K5F4Cl (R-3m)
functional: DFT-HSE06
calculated largest energy gap near the Fermi level: 6.022 eV
calculated energy gap between occupied and unoccupied states: 6.022 eV